{"compound": "HfPtSe3Te", "space_group": "Cm, #8", "method": "DFT-LDA", "calculated electronic band gap [eV]": 0.0}
{"compound": "PtCu4", "space_group": "I4/m, #87", "system": "(001) surface, 3.7 Å thick", "method": "DFT (PBEsol)", "calculated electronic band gap [eV]": 0.0}
{"compound": "HfTaNiSi2", "space_group": "C2/m", "system": "(010) surface, 3.8 Å film", "method": "DFT (PBEsol)", "calculated electronic band gap [eV]": 0.0}
{"compound": "Ca2Au2Al", "system": "(100) film, about 15 Å thick (on the ordered crystal's own axes), with Hg for the outermost Au", "method": "hybrid DFT (HSE06)", "calculated electronic band gap [eV]": 0.0}
{"compound": "CdSn2O2Br2", "space_group": "C2/m", "method": "HSE12s", "calculated electronic band gap [eV]": 2.7}
{"compound": "MgAuP", "space_group": "P3m1, #156", "system": "(11-20) surface, 4.1 Å thick", "method": "hybrid DFT (HSE06)", "calculated electronic band gap [eV]": 1.6}
{"compound": "LaOH", "space_group": "R-3m", "system": "(11-20) surface, 10.0 Å film", "method": "r2SCAN+D4+SOC", "calculated electronic band gap [eV]": 3.1}
{"compound": "IrRhNi2", "space_group": "I-4m2, #119", "method": "hybrid DFT (HSE06)", "calculated electronic band gap [eV]": 0.0}
{"compound": "FrVTe2", "space_group": "C2/c, #15", "system": "(001) surface, 11.3 Å thick", "method": "hybrid DFT (HSE06)", "remark": "doubtful", "calculated electronic band gap [eV]": 0.9}
{"compound": "FePd2Ni5", "space_group": "I4/mmm, #139", "system": "(100) surface, 9.1 Å thick", "method": "DFT (PBEsol)", "calculated electronic band gap [eV]": 0.0}
{"compound": "Tl2ZrSe3", "space_group": "P2_1/m, #11", "system": "(010) surface, 4.0 Å thick", "method": "hybrid DFT (HSE06)", "calculated electronic band gap [eV]": 2.6}
{"compound": "Pb3Sc4O9", "space_group": "R-3m, #166", "method": "DFT (r2SCAN)", "calculated electronic band gap [eV]": 2.6}
{"compound": "Co3PtNi2", "system": "(001) film, about 10 Å thick, with Fe for the outermost Co", "method": "HISS", "calculated electronic band gap [eV]": 0.0}
{"compound": "Hg3Se2Te", "space_group": "P31m, #157", "method": "hybrid DFT (HSE06)", "calculated electronic band gap [eV]": 0.0}
{"compound": "Ba3IrO6", "space_group": "C2/m, #12", "system": "(010) surface, 9.0 Å thick", "method": "HISS", "remark": "not the ground state; doubtful: the cells may differ in a second way, such as a distortion that only some of them made, so their differences needn't come from the stated change", "calculated electronic band gap [eV]": 1.9}
{"compound": "UOs2", "space_group": "P6_3/mmc, #194", "system": "(10-10) surface, 14.0 Å thick", "method": "r2SCAN+rVV10", "calculated electronic band gap [eV]": 0.0}
{"compound": "TaCo4Al3", "space_group": "I4/mmm, #139", "method": "BLYP", "calculated electronic band gap [eV]": 0.0}
{"compound": "RbScPo2", "space_group": "R-3m", "method": "r2SCAN+D3(BJ)-ATM+SOC", "calculated electronic band gap [eV]": 0.1}
{"compound": "Pd7Cu2", "space_group": "C2/m, #12", "method": "optPBE-vdW", "calculated electronic band gap [eV]": 0.0}
{"compound": "SrRu2GeAs", "space_group": "I4mm, #107", "system": "(100) surface, 4.2 Å thick", "method": "MS-PBEl", "calculated electronic band gap [eV]": 0.0}
{"compound": "AgInSe2", "space_group": "R3m, #160", "system": "(11-20) surface, 4.3 Å thick", "measured": "bulk AgInSe2 (I-42d): band gap = 1.18 eV", "method": "HSE03", "calculated electronic band gap [eV]": 2.5}
{"compound": "Sr2FeRuO6", "space_group": "Fm-3m", "method": "hybrid DFT (HSE06)", "calculated electronic band gap [eV]": 1.5}
{"compound": "Y4SnSbSe2", "space_group": "P2/m, #10", "method": "WC", "calculated electronic band gap [eV]": 0.0}
{"compound": "In2Te", "space_group": "P-3m1, #164", "method": "hybrid DFT (HSE06)", "calculated electronic band gap [eV]": 0.0}